With PBE0-D3(BJ), we obtain for the gas-phase reaction Zn(OMe)2 → Zn(OMe) + OMe a Zn-O bond length to the leaving ligand in the reactant of 1.752 Å, a total Wiberg-Mayer bond order to the leaving ligand of 0.48, a relaxed force constant of the dissociating bond of 369 N/m, a q<sub>Bader</sub>(leaving ligand) in the reactant of -0.61 e and an electronic dissociation energy to unrelaxed fragments of 343 kJ/mol.
With PBE0-D3(BJ), we obtain for the gas-phase reaction Zn(acac)2(thf) → Zn(acac)2 + THF (acac: acetylacetonato, thf: tetrahydrofuran) a Zn-O bond length to the leaving ligand in the reactant of 2.353 Å, a total Wiberg-Mayer bond order to the leaving ligand of 0.08, a relaxed force constant of the dissociating bond of 14 N/m, a q<sub>Bader</sub>(leaving ligand) in the reactant of 0.03 e and an electronic dissociation energy to unrelaxed fragments of 53 kJ/mol.